Calculated properties

formula & symmetry & functional & width of the Fermi-level window between the doping limits [eV] \\
\hline
chalcopyrite AgAlS2 & I-42d & derived from HSE06, and from the study of doping limits (r2SCAN, against HSE06's band edges) & 2.07 \\